Calculated properties

Calculations on SrFeOsO6 (space group P312) with r2SCAN+U yield a principal component of the electric field gradient at the oxygen site of 3.81 ×10²¹ V/m², a η of the EFG at O of 0.66, a size of the O NMR quadrupolar coupling CQ of 2.36 MHz and a highest zero-field quadrupole resonance frequency of the O nuclei of 0.661 MHz.
With r2SCAN+rVV10, we obtain for La3SeS3 (space group R-3) a principal component of the electric field gradient at the sulfur site of -1.55 ×10²¹ V/m², a η of the EFG at S of 0.91, a size of the S NMR quadrupolar coupling CQ of 2.59 MHz and a highest zero-field quadrupole resonance frequency of the S nuclei of 1.47 MHz.
Calculations on Pb2SbI (space group R-3m) with r2SCAN+rVV10 yield a principal component of the electric field gradient at the lead site of 9.75 ×10²¹ V/m², a η of the EFG at Pb of 0.00, a principal component of the electric field gradient at the antimony site of -5.33 ×10²¹ V/m², a η of the EFG at Sb of 0.00, a size of the Sb NMR quadrupolar coupling CQ of 70.0 MHz and a highest zero-field quadrupole resonance frequency of the Sb nuclei of 21.0 MHz.
Calculations on CaCo4Sn2Ge4 (space group I-42m) with r2SCAN yield a principal component of the electric field gradient at the calcium site of 1.70 ×10²¹ V/m², a η of the EFG at Ca of 0.00, a size of the Ca NMR quadrupolar coupling CQ of 1.67 MHz, a highest zero-field quadrupole resonance frequency of the Ca nuclei of 0.359 MHz, a principal component of the electric field gradient at the cobalt site of 2.90 ×10²¹ V/m² and a η of the EFG at Co of 0.89.
With r2SCAN, we obtain for Ba4Pa3VO12 (space group Im-3m) a principal component of the electric field gradient at the barium site of -5.87 ×10²¹ V/m², a η of the EFG at Ba of 0.00, a size of the Ba NMR quadrupolar coupling CQ of 33.5 MHz, a highest zero-field quadrupole resonance frequency of the Ba nuclei of 16.7 MHz and a principal component of the electric field gradient at the vanadium site of 0.00 ×10²¹ V/m².
Calculations on TlEuPS4 (space group Pnma) with r2SCAN+rVV10 yield a principal component of the electric field gradient at the thallium site of 4.53 ×10²¹ V/m², a η of the EFG at Tl of 0.68, a principal component of the electric field gradient at the europium site of -8.01 ×10²¹ V/m², a η of the EFG at Eu of 0.46, a size of the Eu NMR quadrupolar coupling CQ of 175 MHz and a highest zero-field quadrupole resonance frequency of the Eu nuclei of 50.5 MHz.
With r2SCAN, we obtain for Nb2V4Co3N3 (space group C2/c) a principal component of the electric field gradient at the niobium site of 2.47 ×10²¹ V/m², a η of the EFG at Nb of 0.37, a size of the Nb NMR quadrupolar coupling CQ of 19.1 MHz and a highest zero-field quadrupole resonance frequency of the Nb nuclei of 3.16 MHz.
With r2SCAN, we obtain for ZrNbB4 (space group Immm) a principal component of the electric field gradient at the zirconium site of 4.31 ×10²¹ V/m², a η of the EFG at Zr of 0.15, a size of the Zr NMR quadrupolar coupling CQ of 18.4 MHz, a highest zero-field quadrupole resonance frequency of the Zr nuclei of 5.48 MHz, a principal component of the electric field gradient at the niobium site of 4.55 ×10²¹ V/m² and a η of the EFG at Nb of 0.10.
With r2SCAN, we obtain for La2Al2GeS8 (space group Cmc21) a principal component of the electric field gradient at the lanthanum site of 10.2 ×10²¹ V/m², a η of the EFG at La of 0.38, a size of the La NMR quadrupolar coupling CQ of 50.6 MHz, a highest zero-field quadrupole resonance frequency of the La nuclei of 10.7 MHz, a principal component of the electric field gradient at the aluminum site of 1.15 ×10²¹ V/m² and a η of the EFG at Al of 0.56.
Calculations on C12H14Cl2N4Pd2 (space group P21/c) with r2SCAN+rVV10 yield a principal component of the electric field gradient at the chlorine site of 9.79 ×10²¹ V/m², a η of the EFG at Cl of 0.34, a size of the Cl NMR quadrupolar coupling CQ of 19.3 MHz and a highest zero-field quadrupole resonance frequency of the Cl nuclei of 9.86 MHz.
With r2SCAN, we obtain for YMg2Ag2 (space group I4/mmm) a principal component of the electric field gradient at the silver site of -5.36 ×10²¹ V/m² and a η of the EFG at Ag of 0.00.
With r2SCAN, we obtain for NbNi2Pt8 (space group C2/m) a principal component of the electric field gradient at the niobium site of -1.55 ×10²¹ V/m², a η of the EFG at Nb of 0.44, a size of the Nb NMR quadrupolar coupling CQ of 12.0 MHz, a highest zero-field quadrupole resonance frequency of the Nb nuclei of 1.97 MHz, a principal component of the electric field gradient at the nickel site of -4.08 ×10²¹ V/m² and a η of the EFG at Ni of 0.54.